Calculated properties

Task: estimate the r2SCAN meta-GGA result for RbOCN (Pnma).
Answer: volumetric mass density 2.32 g/cm³ and cohesive energy (E_coh) 5.06 eV per atom

Task: estimate the r2SCAN meta-GGA result for K2Zn2AlAs3 (Pm).
Answer: volumetric mass density 3.87 g/cm³, energy above the convex hull of competing phases -7 meV atom⁻¹ and cohesive energy (E_coh) 2.72 eV per atom

Task: estimate the rev-vdW-DF2 result for BaAlSi (P-6m2).
Answer: volumetric mass density 3.89 g/cm³ and DOS at the Fermi level 0.54 per eV per atom

Task: estimate the r2SCAN meta-GGA result for Cs₃KLi₂Ga₂F₁₂ (P-4m2).
Answer: volumetric mass density 4.48 g/cm³, energy above the convex hull of competing phases 45 meV atom⁻¹ and cohesive energy (E_coh) 4.16 eV per atom

Task: estimate the DFT (PBEsol) result for ZrNiPt2 (P4/mmm).
Answer: volumetric mass density 15.00 g/cm³ and DOS at the Fermi level 0.18 per eV per atom

Q: What does r2SCAN+rVV10 give for NaZn₄P₃ (P4/mmm)?
A: The volumetric mass density is 4.18 g/cm³, the energy above the convex hull of competing phases is 78 meV atom⁻¹ and the cohesive energy (E_coh) is 2.61 eV per atom.

Task: estimate the r2SCAN+rVV10 result for t-barium tetrafluorostannate.
Answer: volumetric mass density 5.49 g/cm³, energy above the convex hull of competing phases -40 meV atom⁻¹ and cohesive energy (E_coh) 4.93 eV per atom
As measured, it has a density of 5.15 g/cm³ (tetragonal, X-ray density).

Q: What does r2SCAN+rVV10 give for CsRbPtP₂ (Cmcm)?
A: The volumetric mass density is 5.41 g/cm³, the energy above the convex hull of competing phases is -17 meV atom⁻¹ and the cohesive energy (E_coh) is 3.64 eV per atom.

Task: estimate the r2SCAN meta-GGA result for Ho3AlC (Pm-3m).
Answer: volumetric mass density 7.82 g/cm³, energy above the convex hull of competing phases -84 meV atom⁻¹ and DOS at the Fermi level 0.10 per eV per atom

Q: What does r2SCAN meta-GGA give for La3Zn (Cmcm)?
A: The volumetric mass density is 6.37 g/cm³, the energy above the convex hull of competing phases is 25 meV atom⁻¹, the cohesive energy (E_coh) is 3.47 eV per atom and the DOS at the Fermi level is 1.02 per eV per atom.

Task: estimate the r2SCAN+rVV10 result for KSb(PO₄)₂ (R-3).
Answer: volumetric mass density 3.64 g/cm³, energy above the convex hull of competing phases -21 meV atom⁻¹ and cohesive energy (E_coh) 5.02 eV per atom

Task: estimate the r2SCAN meta-GGA result for RbNaP₃ (Fmmm).
Answer: volumetric mass density 2.46 g/cm³, energy above the convex hull of competing phases 45 meV atom⁻¹ and cohesive energy (E_coh) 2.88 eV per atom